Ge1 Si1 (0001) surface (space group R-3m), film thickness: 19.2 Å, termination: H; PBEsol; valence band maximum below the vacuum level: 4.48 eV